Relaxed structures from a DFT study of these cases:
- a 2-atom Al cluster on bare TiC(100)
- a single Al adatom on bare TiC(100)
- a 3-atom Al cluster on bare TiC(100)
- a 4-atom Al cluster on bare TiC(100)
- a 5-atom Al cluster on bare TiC(100)
- a 6-atom Al cluster on bare TiC(100)

They can include metastable forms and reference structures, such as a clean host or a free molecule. Learned potentials proposed many of the starting structures, and made any amorphous part.

A slab (Al5C52Ti52), relaxed in PBEsol with the first 52 atoms held:
109
Lattice="11.0156 0 0 0 11.0156 0 0 0 25" pbc="T T F"
C 0 0 2
Ti 2.118 0.424 2
C 4.237 0.847 2
Ti 6.355 1.271 2
C 8.474 1.695 2
Ti 10.592 2.118 2
C 1.695 2.542 2
Ti 3.813 2.966 2
C 5.932 3.389 2
Ti 8.05 3.813 2
C 10.168 4.237 2
Ti 1.271 4.66 2
C 3.389 5.084 2
Ti 5.508 5.508 2
C 7.626 5.932 2
Ti 9.745 6.355 2
C 0.847 6.779 2
Ti 2.966 7.202 2
C 5.084 7.626 2
Ti 7.202 8.05 2
C 9.321 8.474 2
Ti 0.424 8.897 2
C 2.542 9.321 2
Ti 4.66 9.745 2
C 6.779 10.168 2
Ti 8.897 10.592 2
Ti 0 0 4.16
C 2.118 0.424 4.16
Ti 4.237 0.847 4.16
C 6.355 1.271 4.16
Ti 8.474 1.695 4.16
C 10.592 2.118 4.16
Ti 1.695 2.542 4.16
C 3.813 2.966 4.16
Ti 5.932 3.389 4.16
C 8.05 3.813 4.16
Ti 10.168 4.237 4.16
C 1.271 4.66 4.16
Ti 3.389 5.084 4.16
C 5.508 5.508 4.16
Ti 7.626 5.932 4.16
C 9.745 6.355 4.16
Ti 0.847 6.779 4.16
C 2.966 7.202 4.16
Ti 5.084 7.626 4.16
C 7.202 8.05 4.16
Ti 9.321 8.474 4.16
C 0.424 8.897 4.16
Ti 2.542 9.321 4.16
C 4.66 9.745 4.16
Ti 6.779 10.168 4.16
C 8.897 10.592 4.16
C 0 -0.001 6.307
Ti 2.104 0.42 6.275
C 4.237 0.847 6.282
Ti 6.37 1.274 6.275
C 8.474 1.695 6.307
Ti 10.59 2.122 6.273
C 1.688 2.546 6.309
Ti 3.81 2.98 6.275
C 5.936 3.396 6.309
Ti 8.054 3.818 6.273
C 10.167 4.238 6.293
Ti 1.266 4.664 6.273
C 3.389 5.084 6.307
Ti 5.512 5.51 6.273
C 7.627 5.933 6.293
Ti 9.745 6.355 6.27
C 0.847 6.778 6.293
Ti 2.962 7.2 6.273
C 5.085 7.626 6.307
Ti 7.208 8.046 6.273
C 9.322 8.473 6.293
Ti 0.42 8.892 6.273
C 2.538 9.314 6.309
Ti 4.664 9.73 6.275
C 6.786 10.164 6.309
Ti 8.899 10.588 6.273
Ti 4.237 0.847 8.264
Ti 8.503 1.704 8.363
Ti 1.656 2.57 8.376
Ti 5.959 3.428 8.376
Ti 10.162 4.248 8.352
Ti 3.38 5.114 8.363
Ti 7.638 5.937 8.352
Ti 0.836 6.773 8.352
Ti 5.093 7.596 8.363
Ti 9.327 8.462 8.352
Ti 2.514 9.282 8.376
Ti 6.817 10.141 8.376
Ti 10.986 11.006 8.363
C 2.097 0.419 8.464
C 6.376 1.276 8.464
C 10.575 2.127 8.462
C 3.808 2.987 8.464
C 8.06 3.832 8.463
C 1.252 4.671 8.463
C 5.517 5.525 8.462
C 9.745 6.355 8.46
C 2.957 7.185 8.462
C 7.221 8.04 8.463
C 0.413 8.879 8.463
C 4.665 9.724 8.464
C 8.914 10.583 8.462
Al 2.369 0.473 10.418
Al 6.105 1.222 10.418
Al 3.862 2.715 10.418
Al 4.612 9.995 10.418
Al 4.237 0.848 12.422

A slab (Al6C52Ti52), relaxed in r2SCAN+rVV10 with the first 52 atoms held:
110
Lattice="11.0156 0 0 0 11.0156 0 0 0 25" pbc="T T F"
C 0 0 2
Ti 2.118 0.424 2
C 4.237 0.847 2
Ti 6.355 1.271 2
C 8.474 1.695 2
Ti 10.592 2.118 2
C 1.695 2.542 2
Ti 3.813 2.966 2
C 5.932 3.389 2
Ti 8.05 3.813 2
C 10.168 4.237 2
Ti 1.271 4.66 2
C 3.389 5.084 2
Ti 5.508 5.508 2
C 7.626 5.932 2
Ti 9.745 6.355 2
C 0.847 6.779 2
Ti 2.966 7.202 2
C 5.084 7.626 2
Ti 7.202 8.05 2
C 9.321 8.474 2
Ti 0.424 8.897 2
C 2.542 9.321 2
Ti 4.66 9.745 2
C 6.779 10.168 2
Ti 8.897 10.592 2
Ti 0 0 4.16
C 2.118 0.424 4.16
Ti 4.237 0.847 4.16
C 6.355 1.271 4.16
Ti 8.474 1.695 4.16
C 10.592 2.118 4.16
Ti 1.695 2.542 4.16
C 3.813 2.966 4.16
Ti 5.932 3.389 4.16
C 8.05 3.813 4.16
Ti 10.168 4.237 4.16
C 1.271 4.66 4.16
Ti 3.389 5.084 4.16
C 5.508 5.508 4.16
Ti 7.626 5.932 4.16
C 9.745 6.355 4.16
Ti 0.847 6.779 4.16
C 2.966 7.202 4.16
Ti 5.084 7.626 4.16
C 7.202 8.05 4.16
Ti 9.321 8.474 4.16
C 0.424 8.897 4.16
Ti 2.542 9.321 4.16
C 4.66 9.745 4.16
Ti 6.779 10.168 4.16
C 8.897 10.592 4.16
C 0.001 0 6.34
Ti 2.111 0.435 6.298
C 4.241 0.855 6.329
Ti 6.361 1.277 6.293
C 8.476 1.697 6.324
Ti 10.591 2.116 6.299
C 1.693 2.537 6.334
Ti 3.813 2.966 6.299
C 5.933 3.394 6.334
Ti 8.051 3.815 6.299
C 10.166 4.235 6.324
Ti 1.265 4.654 6.293
C 3.385 5.076 6.329
Ti 5.515 5.496 6.298
C 7.626 5.931 6.34
Ti 9.741 6.351 6.304
C 0.839 6.771 6.331
Ti 2.95 7.177 6.278
C 5.088 7.624 6.297
Ti 7.215 8.05 6.3
Ti 0.411 8.897 6.3
C 2.538 9.323 6.297
Ti 4.676 9.77 6.278
C 6.787 10.176 6.331
Ti 8.9 10.597 6.304
C 9.321 8.474 6.352
Ti 5.061 7.645 8.293
Ti 2.565 9.302 8.293
Ti 11.003 0.015 8.438
Ti 4.257 0.882 8.42
Ti 8.48 1.706 8.4
Ti 1.686 2.56 8.413
Ti 5.94 3.372 8.413
Ti 10.162 4.225 8.4
Ti 3.37 5.05 8.42
Ti 7.639 5.917 8.438
Ti 0.82 6.738 8.422
C 2.962 7.197 8.442
Ti 9.321 8.473 8.433
C 4.665 9.75 8.441
Ti 6.806 10.209 8.421
C 2.128 0.429 8.544
C 6.365 1.291 8.503
C 10.587 2.124 8.504
C 3.813 2.966 8.5
C 8.055 3.807 8.504
C 1.261 4.64 8.503
C 5.498 5.503 8.544
C 9.741 6.336 8.504
C 7.206 8.062 8.54
C 0.42 8.885 8.54
C 8.901 10.611 8.505
Al 3.014 7.289 10.443
Al 4.615 9.662 10.443
Al 2.302 0.037 10.512
Al 5.322 5.893 10.513
Al 6.807 8.077 10.517
Al 0.819 8.868 10.516

A slab (Al6C52Ti52, net moment 0.8 μB), relaxed in r2SCAN+rVV10 with the first 52 atoms held:
110
Lattice="11.0156 0 0 0 11.0156 0 0 0 25" pbc="T T F"
C 0 0 2
Ti 2.118 0.424 2
C 4.237 0.847 2
Ti 6.355 1.271 2
C 8.474 1.695 2
Ti 10.592 2.118 2
C 1.695 2.542 2
Ti 3.813 2.966 2
C 5.932 3.389 2
Ti 8.05 3.813 2
C 10.168 4.237 2
Ti 1.271 4.66 2
C 3.389 5.084 2
Ti 5.508 5.508 2
C 7.626 5.932 2
Ti 9.745 6.355 2
C 0.847 6.779 2
Ti 2.966 7.202 2
C 5.084 7.626 2
Ti 7.202 8.05 2
C 9.321 8.474 2
Ti 0.424 8.897 2
C 2.542 9.321 2
Ti 4.66 9.745 2
C 6.779 10.168 2
Ti 8.897 10.592 2
Ti 0 0 4.16
C 2.118 0.424 4.16
Ti 4.237 0.847 4.16
C 6.355 1.271 4.16
Ti 8.474 1.695 4.16
C 10.592 2.118 4.16
Ti 1.695 2.542 4.16
C 3.813 2.966 4.16
Ti 5.932 3.389 4.16
C 8.05 3.813 4.16
Ti 10.168 4.237 4.16
C 1.271 4.66 4.16
Ti 3.389 5.084 4.16
C 5.508 5.508 4.16
Ti 7.626 5.932 4.16
C 9.745 6.355 4.16
Ti 0.847 6.779 4.16
C 2.966 7.202 4.16
Ti 5.084 7.626 4.16
C 7.202 8.05 4.16
Ti 9.321 8.474 4.16
C 0.424 8.897 4.16
Ti 2.542 9.321 4.16
C 4.66 9.745 4.16
Ti 6.779 10.168 4.16
C 8.897 10.592 4.16
C 11.014 0.006 6.336
Ti 2.122 0.424 6.301
C 4.233 0.843 6.33
Ti 6.348 1.275 6.292
C 8.474 1.696 6.327
Ti 10.593 2.123 6.289
C 1.695 2.546 6.316
Ti 3.811 2.969 6.286
C 5.929 3.388 6.314
Ti 8.049 3.813 6.29
C 10.168 4.241 6.331
Ti 1.275 4.655 6.291
C 3.39 5.078 6.315
Ti 5.505 5.493 6.281
C 7.631 5.925 6.33
Ti 9.748 6.346 6.293
C 0.851 6.777 6.339
Ti 2.967 7.203 6.297
C 5.082 7.621 6.327
Ti 7.199 8.051 6.308
C 9.324 8.475 6.319
Ti 0.43 8.899 6.309
C 2.546 9.323 6.349
Ti 4.65 9.746 6.3
C 6.771 10.175 6.335
Ti 8.897 10.605 6.292
Ti 9.313 8.482 8.344
Ti 0.021 0.056 8.409
Ti 4.224 0.886 8.404
Ti 8.463 1.735 8.399
Ti 1.701 2.55 8.39
Ti 5.923 3.382 8.39
Ti 10.177 4.208 8.405
Ti 3.391 5.067 8.392
Ti 7.599 5.888 8.408
Ti 0.884 6.742 8.407
Ti 5.082 7.553 8.374
Ti 6.762 10.208 8.4
C 2.11 0.46 8.488
C 6.344 1.293 8.492
C 10.595 2.138 8.494
C 3.813 2.962 8.498
C 8.04 3.799 8.494
C 1.281 4.651 8.495
C 5.505 5.485 8.487
C 2.979 7.164 8.501
C 7.193 8.033 8.475
C 0.444 8.894 8.515
Ti 2.541 9.327 8.457
C 8.891 10.62 8.512
C 9.746 6.335 8.553
C 4.659 9.769 8.584
Al 9.579 6.684 10.491
Al 7.163 8.194 10.475
Al 0.298 8.926 10.489
Al 4.563 9.281 10.519
Al 8.922 10.359 10.467
Al 9.329 8.538 12.343

A slab (Al6C52Ti52), relaxed in r2SCAN+rVV10 with the first 52 atoms held:
110
Lattice="11.0156 0 0 0 11.0156 0 0 0 25" pbc="T T F"
C 0 0 2
Ti 2.118 0.424 2
C 4.237 0.847 2
Ti 6.355 1.271 2
C 8.474 1.695 2
Ti 10.592 2.118 2
C 1.695 2.542 2
Ti 3.813 2.966 2
C 5.932 3.389 2
Ti 8.05 3.813 2
C 10.168 4.237 2
Ti 1.271 4.66 2
C 3.389 5.084 2
Ti 5.508 5.508 2
C 7.626 5.932 2
Ti 9.745 6.355 2
C 0.847 6.779 2
Ti 2.966 7.202 2
C 5.084 7.626 2
Ti 7.202 8.05 2
C 9.321 8.474 2
Ti 0.424 8.897 2
C 2.542 9.321 2
Ti 4.66 9.745 2
C 6.779 10.168 2
Ti 8.897 10.592 2
Ti 0 0 4.16
C 2.118 0.424 4.16
Ti 4.237 0.847 4.16
C 6.355 1.271 4.16
Ti 8.474 1.695 4.16
C 10.592 2.118 4.16
Ti 1.695 2.542 4.16
C 3.813 2.966 4.16
Ti 5.932 3.389 4.16
C 8.05 3.813 4.16
Ti 10.168 4.237 4.16
C 1.271 4.66 4.16
Ti 3.389 5.084 4.16
C 5.508 5.508 4.16
Ti 7.626 5.932 4.16
C 9.745 6.355 4.16
Ti 0.847 6.779 4.16
C 2.966 7.202 4.16
Ti 5.084 7.626 4.16
C 7.202 8.05 4.16
Ti 9.321 8.474 4.16
C 0.424 8.897 4.16
Ti 2.542 9.321 4.16
C 4.66 9.745 4.16
Ti 6.779 10.168 4.16
C 8.897 10.592 4.16
Ti 2.121 0.414 6.272
Ti 6.352 1.267 6.292
C 8.476 1.696 6.319
Ti 10.607 2.121 6.293
C 1.699 2.541 6.312
Ti 3.822 2.971 6.291
C 5.939 3.392 6.343
Ti 8.044 3.821 6.28
C 10.17 4.241 6.309
Ti 1.273 4.67 6.27
C 3.379 5.089 6.335
Ti 5.507 5.517 6.292
C 7.62 5.93 6.33
Ti 9.741 6.365 6.281
C 0.852 6.768 6.33
Ti 2.966 7.196 6.297
C 5.082 7.624 6.322
Ti 7.198 8.05 6.29
C 9.316 8.478 6.326
Ti 0.43 8.885 6.284
C 2.544 9.328 6.338
Ti 4.653 9.742 6.303
C 6.782 10.169 6.347
Ti 8.896 10.582 6.28
C 0.005 11.012 6.309
C 4.235 0.842 6.35
Ti 8.483 1.695 8.336
Ti 1.777 2.562 8.341
Ti 10.135 4.323 8.346
Ti 0.003 10.92 8.348
Ti 4.231 0.842 8.424
Ti 5.904 3.433 8.403
Ti 3.405 5.097 8.414
Ti 7.61 5.968 8.403
Ti 0.844 6.796 8.407
Ti 5.075 7.624 8.395
Ti 9.322 8.442 8.395
Ti 2.547 9.289 8.414
Ti 6.759 10.116 8.409
C 3.84 2.984 8.472
C 5.495 5.516 8.506
C 9.733 6.388 8.472
C 2.967 7.21 8.508
C 7.195 8.042 8.502
C 0.432 8.857 8.476
C 4.663 9.728 8.506
C 6.341 1.268 8.568
C 8.065 3.84 8.62
C 8.921 10.575 8.622
C 2.112 0.432 8.693
C 10.622 2.123 8.667
C 1.263 4.647 8.693
Al 1.014 1.084 10.382
Al 0.501 3.622 10.382
Al 9.403 0.309 10.492
Al 6.682 1.335 10.505
Al 8.793 3.332 10.492
Al 8.267 1.654 12.443

A slab (Al6C52Ti52, net moment 0.4 μB), relaxed in r2SCAN+rVV10 with the first 52 atoms held:
110
Lattice="11.0156 0 0 0 11.0156 0 0 0 25" pbc="T T F"
C 0 0 2
Ti 2.118 0.424 2
C 4.237 0.847 2
Ti 6.355 1.271 2
C 8.474 1.695 2
Ti 10.592 2.118 2
C 1.695 2.542 2
Ti 3.813 2.966 2
C 5.932 3.389 2
Ti 8.05 3.813 2
C 10.168 4.237 2
Ti 1.271 4.66 2
C 3.389 5.084 2
Ti 5.508 5.508 2
C 7.626 5.932 2
Ti 9.745 6.355 2
C 0.847 6.779 2
Ti 2.966 7.202 2
C 5.084 7.626 2
Ti 7.202 8.05 2
C 9.321 8.474 2
Ti 0.424 8.897 2
C 2.542 9.321 2
Ti 4.66 9.745 2
C 6.779 10.168 2
Ti 8.897 10.592 2
Ti 0 0 4.16
C 2.118 0.424 4.16
Ti 4.237 0.847 4.16
C 6.355 1.271 4.16
Ti 8.474 1.695 4.16
C 10.592 2.118 4.16
Ti 1.695 2.542 4.16
C 3.813 2.966 4.16
Ti 5.932 3.389 4.16
C 8.05 3.813 4.16
Ti 10.168 4.237 4.16
C 1.271 4.66 4.16
Ti 3.389 5.084 4.16
C 5.508 5.508 4.16
Ti 7.626 5.932 4.16
C 9.745 6.355 4.16
Ti 0.847 6.779 4.16
C 2.966 7.202 4.16
Ti 5.084 7.626 4.16
C 7.202 8.05 4.16
Ti 9.321 8.474 4.16
C 0.424 8.897 4.16
Ti 2.542 9.321 4.16
C 4.66 9.745 4.16
Ti 6.779 10.168 4.16
C 8.897 10.592 4.16
Ti 2.123 0.424 6.297
C 4.233 0.847 6.348
Ti 6.35 1.271 6.31
C 8.474 1.7 6.306
Ti 10.602 2.129 6.276
C 1.701 2.544 6.327
Ti 3.813 2.967 6.297
C 5.931 3.391 6.334
Ti 8.042 3.824 6.287
C 10.167 4.243 6.325
Ti 1.275 4.668 6.284
C 3.387 5.088 6.318
Ti 5.507 5.507 6.294
C 7.623 5.926 6.33
Ti 9.742 6.351 6.294
C 0.846 6.78 6.328
Ti 2.968 7.199 6.29
C 5.085 7.623 6.319
Ti 7.195 8.047 6.292
C 9.316 8.471 6.333
Ti 0.424 8.896 6.303
C 2.541 9.322 6.341
Ti 4.663 9.744 6.3
C 6.776 10.163 6.336
Ti 8.89 10.581 6.291
C 0.005 11.014 6.321
Ti 8.505 1.711 8.326
Ti 10.988 0.041 8.369
Ti 4.241 0.848 8.433
Ti 1.701 2.594 8.393
Ti 5.889 3.408 8.419
Ti 10.192 4.253 8.398
Ti 3.389 5.094 8.393
Ti 7.613 5.946 8.409
Ti 0.848 6.755 8.4
Ti 5.08 7.614 8.394
Ti 9.286 8.433 8.398
Ti 2.577 9.284 8.407
Ti 6.76 10.133 8.429
C 6.349 1.268 8.508
C 10.601 2.138 8.478
C 3.809 2.992 8.491
C 1.269 4.666 8.492
C 5.492 5.514 8.498
C 9.739 6.354 8.493
C 2.97 7.197 8.493
C 7.195 8.03 8.499
C 0.417 8.864 8.536
C 4.659 9.717 8.497
C 8.895 10.592 8.511
C 2.148 0.443 8.58
C 8.063 3.83 8.564
Al 1.706 0.422 10.493
Al 6.545 1.184 10.52
Al 7.971 3.372 10.493
Al 0.28 9.147 10.479
Al 8.971 11.004 10.478
Al 10.953 10.953 12.29

A slab (Al6C52Ti52), relaxed in RPBE with the first 52 atoms held:
110
Lattice="11.0156 0 0 0 11.0156 0 0 0 25" pbc="T T F"
C 0 0 2
Ti 2.118 0.424 2
C 4.237 0.847 2
Ti 6.355 1.271 2
C 8.474 1.695 2
Ti 10.592 2.118 2
C 1.695 2.542 2
Ti 3.813 2.966 2
C 5.932 3.389 2
Ti 8.05 3.813 2
C 10.168 4.237 2
Ti 1.271 4.66 2
C 3.389 5.084 2
Ti 5.508 5.508 2
C 7.626 5.932 2
Ti 9.745 6.355 2
C 0.847 6.779 2
Ti 2.966 7.202 2
C 5.084 7.626 2
Ti 7.202 8.05 2
C 9.321 8.474 2
Ti 0.424 8.897 2
C 2.542 9.321 2
Ti 4.66 9.745 2
C 6.779 10.168 2
Ti 8.897 10.592 2
Ti 0 0 4.16
C 2.118 0.424 4.16
Ti 4.237 0.847 4.16
C 6.355 1.271 4.16
Ti 8.474 1.695 4.16
C 10.592 2.118 4.16
Ti 1.695 2.542 4.16
C 3.813 2.966 4.16
Ti 5.932 3.389 4.16
C 8.05 3.813 4.16
Ti 10.168 4.237 4.16
C 1.271 4.66 4.16
Ti 3.389 5.084 4.16
C 5.508 5.508 4.16
Ti 7.626 5.932 4.16
C 9.745 6.355 4.16
Ti 0.847 6.779 4.16
C 2.966 7.202 4.16
Ti 5.084 7.626 4.16
C 7.202 8.05 4.16
Ti 9.321 8.474 4.16
C 0.424 8.897 4.16
Ti 2.542 9.321 4.16
C 4.66 9.745 4.16
Ti 6.779 10.168 4.16
C 8.897 10.592 4.16
Ti 2.112 0.435 6.325
Ti 6.36 1.277 6.32
C 8.475 1.696 6.348
Ti 10.591 2.117 6.325
Ti 3.813 2.966 6.326
Ti 8.05 3.815 6.325
C 10.166 4.235 6.348
Ti 1.266 4.655 6.32
Ti 5.514 5.497 6.325
Ti 9.741 6.351 6.33
Ti 2.952 7.18 6.307
C 5.088 7.624 6.328
Ti 7.215 8.05 6.327
Ti 0.412 8.897 6.327
C 2.538 9.323 6.328
Ti 4.674 9.767 6.308
Ti 8.901 10.596 6.33
C 0.001 0 6.368
C 4.24 0.855 6.357
C 1.693 2.537 6.361
C 5.933 3.394 6.361
C 3.386 5.076 6.357
C 7.626 5.931 6.368
C 0.84 6.771 6.358
C 9.321 8.474 6.379
C 6.787 10.176 6.358
Ti 8.479 1.706 8.449
Ti 10.163 4.226 8.449
Ti 5.064 7.643 8.35
Ti 2.562 9.304 8.35
Ti 11.002 0.015 8.492
Ti 4.257 0.88 8.474
Ti 1.686 2.559 8.465
Ti 5.94 3.373 8.465
Ti 3.369 5.052 8.474
Ti 7.639 5.916 8.492
Ti 0.822 6.74 8.475
C 2.962 7.197 8.51
Ti 9.321 8.473 8.487
C 4.664 9.749 8.51
Ti 6.804 10.207 8.475
C 2.125 0.431 8.62
C 6.366 1.292 8.573
C 10.584 2.125 8.573
C 3.813 2.966 8.569
C 8.057 3.806 8.573
C 1.26 4.639 8.573
C 5.501 5.5 8.62
C 9.742 6.334 8.574
C 7.208 8.06 8.611
C 0.418 8.887 8.612
C 8.9 10.613 8.574
Al 3.007 7.287 10.544
Al 4.619 9.661 10.544
Al 2.297 0.047 10.621
Al 5.33 5.885 10.622
Al 6.832 8.084 10.624
Al 0.792 8.864 10.624

A slab (Al6C52Ti52), relaxed in PBEsol with the first 52 atoms held:
110
Lattice="11.0156 0 0 0 11.0156 0 0 0 25" pbc="T T F"
C 0 0 2
Ti 2.118 0.424 2
C 4.237 0.847 2
Ti 6.355 1.271 2
C 8.474 1.695 2
Ti 10.592 2.118 2
C 1.695 2.542 2
Ti 3.813 2.966 2
C 5.932 3.389 2
Ti 8.05 3.813 2
C 10.168 4.237 2
Ti 1.271 4.66 2
C 3.389 5.084 2
Ti 5.508 5.508 2
C 7.626 5.932 2
Ti 9.745 6.355 2
C 0.847 6.779 2
Ti 2.966 7.202 2
C 5.084 7.626 2
Ti 7.202 8.05 2
C 9.321 8.474 2
Ti 0.424 8.897 2
C 2.542 9.321 2
Ti 4.66 9.745 2
C 6.779 10.168 2
Ti 8.897 10.592 2
Ti 0 0 4.16
C 2.118 0.424 4.16
Ti 4.237 0.847 4.16
C 6.355 1.271 4.16
Ti 8.474 1.695 4.16
C 10.592 2.118 4.16
Ti 1.695 2.542 4.16
C 3.813 2.966 4.16
Ti 5.932 3.389 4.16
C 8.05 3.813 4.16
Ti 10.168 4.237 4.16
C 1.271 4.66 4.16
Ti 3.389 5.084 4.16
C 5.508 5.508 4.16
Ti 7.626 5.932 4.16
C 9.745 6.355 4.16
Ti 0.847 6.779 4.16
C 2.966 7.202 4.16
Ti 5.084 7.626 4.16
C 7.202 8.05 4.16
Ti 9.321 8.474 4.16
C 0.424 8.897 4.16
Ti 2.542 9.321 4.16
C 4.66 9.745 4.16
Ti 6.779 10.168 4.16
C 8.897 10.592 4.16
C 0 0.001 6.315
Ti 2.112 0.436 6.278
C 4.241 0.856 6.305
Ti 6.361 1.277 6.273
C 8.476 1.697 6.298
Ti 10.591 2.117 6.278
C 1.694 2.538 6.309
Ti 3.813 2.966 6.278
C 5.933 3.393 6.309
Ti 8.051 3.814 6.278
C 10.166 4.235 6.298
Ti 1.265 4.654 6.273
C 3.385 5.075 6.305
Ti 5.514 5.495 6.278
C 7.626 5.931 6.315
Ti 9.741 6.351 6.282
C 0.839 6.77 6.306
Ti 2.95 7.178 6.258
C 5.087 7.625 6.27
Ti 7.215 8.05 6.28
C 9.321 8.474 6.324
Ti 0.411 8.897 6.28
C 2.539 9.322 6.27
Ti 4.676 9.769 6.258
C 6.787 10.177 6.306
Ti 8.901 10.597 6.282
Ti 5.061 7.646 8.255
Ti 2.566 9.301 8.255
Ti 11.006 0.013 8.395
Ti 4.257 0.877 8.379
Ti 8.479 1.705 8.357
Ti 1.687 2.558 8.371
Ti 5.939 3.374 8.371
Ti 10.162 4.227 8.357
Ti 3.369 5.054 8.379
Ti 7.636 5.919 8.395
Ti 0.824 6.742 8.379
C 2.962 7.197 8.399
Ti 9.321 8.474 8.391
C 4.664 9.75 8.399
Ti 6.802 10.205 8.379
C 2.127 0.43 8.495
C 6.366 1.291 8.466
C 10.586 2.125 8.467
C 3.813 2.966 8.465
C 8.056 3.806 8.467
C 1.26 4.64 8.466
C 5.5 5.501 8.495
C 9.742 6.336 8.468
C 7.207 8.061 8.486
C 0.419 8.886 8.486
C 8.9 10.612 8.468
Al 3.009 7.294 10.401
Al 4.617 9.652 10.401
Al 2.299 0.035 10.462
Al 5.328 5.897 10.462
Al 6.829 8.081 10.465
Al 0.796 8.867 10.465

A slab (Al6C52Ti52), relaxed in RPBE with the first 52 atoms held:
110
Lattice="11.0156 0 0 0 11.0156 0 0 0 25" pbc="T T F"
C 0 0 2
Ti 2.118 0.424 2
C 4.237 0.847 2
Ti 6.355 1.271 2
C 8.474 1.695 2
Ti 10.592 2.118 2
C 1.695 2.542 2
Ti 3.813 2.966 2
C 5.932 3.389 2
Ti 8.05 3.813 2
C 10.168 4.237 2
Ti 1.271 4.66 2
C 3.389 5.084 2
Ti 5.508 5.508 2
C 7.626 5.932 2
Ti 9.745 6.355 2
C 0.847 6.779 2
Ti 2.966 7.202 2
C 5.084 7.626 2
Ti 7.202 8.05 2
C 9.321 8.474 2
Ti 0.424 8.897 2
C 2.542 9.321 2
Ti 4.66 9.745 2
C 6.779 10.168 2
Ti 8.897 10.592 2
Ti 0 0 4.16
C 2.118 0.424 4.16
Ti 4.237 0.847 4.16
C 6.355 1.271 4.16
Ti 8.474 1.695 4.16
C 10.592 2.118 4.16
Ti 1.695 2.542 4.16
C 3.813 2.966 4.16
Ti 5.932 3.389 4.16
C 8.05 3.813 4.16
Ti 10.168 4.237 4.16
C 1.271 4.66 4.16
Ti 3.389 5.084 4.16
C 5.508 5.508 4.16
Ti 7.626 5.932 4.16
C 9.745 6.355 4.16
Ti 0.847 6.779 4.16
C 2.966 7.202 4.16
Ti 5.084 7.626 4.16
C 7.202 8.05 4.16
Ti 9.321 8.474 4.16
C 0.424 8.897 4.16
Ti 2.542 9.321 4.16
C 4.66 9.745 4.16
Ti 6.779 10.168 4.16
C 8.897 10.592 4.16
Ti 2.121 0.416 6.299
Ti 6.352 1.267 6.322
Ti 10.605 2.12 6.318
C 1.698 2.541 6.344
Ti 3.821 2.97 6.32
Ti 8.045 3.82 6.308
C 10.17 4.24 6.341
Ti 1.273 4.669 6.297
Ti 5.507 5.515 6.32
Ti 9.741 6.364 6.311
Ti 2.966 7.197 6.324
C 5.081 7.624 6.347
Ti 7.198 8.05 6.319
Ti 0.43 8.886 6.313
Ti 4.654 9.743 6.331
Ti 8.896 10.583 6.308
C 0.006 11.012 6.342
C 4.236 0.843 6.377
C 8.477 1.696 6.351
C 5.939 3.391 6.369
C 3.38 5.09 6.36
C 7.62 5.929 6.356
C 0.852 6.769 6.356
C 9.316 8.478 6.351
C 2.544 9.328 6.364
C 6.783 10.169 6.374
Ti 8.482 1.695 8.398
Ti 1.772 2.561 8.404
Ti 10.139 4.317 8.409
Ti 5.076 7.624 8.445
Ti 9.322 8.444 8.447
Ti 0.004 10.927 8.411
Ti 4.232 0.842 8.478
C 3.837 2.984 8.54
Ti 5.906 3.43 8.457
Ti 3.404 5.097 8.466
Ti 7.611 5.966 8.455
C 9.735 6.388 8.542
Ti 0.846 6.794 8.459
C 0.432 8.857 8.545
Ti 2.548 9.291 8.467
Ti 6.76 10.12 8.465
C 6.339 1.268 8.648
C 5.494 5.517 8.576
C 2.968 7.211 8.578
C 7.194 8.04 8.571
C 4.663 9.727 8.574
C 8.061 3.842 8.699
C 8.917 10.572 8.701
C 2.117 0.427 8.775
C 10.617 2.123 8.764
C 1.268 4.653 8.773
Al 1.021 1.078 10.491
Al 0.509 3.634 10.491
Al 9.402 0.314 10.6
Al 6.68 1.334 10.623
Al 8.799 3.326 10.598
Al 8.267 1.654 12.62
